DFT results

rhodium interstitial in amorphous Zr₂Al₂O₇, charge -1 e, most stable site in each amorphous cell, cell-averaged / r2SCAN (remark: a learned potential made the glass) / Bader charge of Rh -0.41 e / net spin moment 0.0 μB
Ir (space group No. 225), Rh diffusing by the vacancy mechanism, substituting for Ir, as a complex with a vacant Ir site / r2SCAN / Bader charge of Rh (in the lowest state) 0.13 e / magnetic moment of Rh (in the lowest state) 0 μB / relaxation volume (in the lowest state) -5.8 Å³ / shortest Rh-Ir distance (in the lowest state) 2.71 Å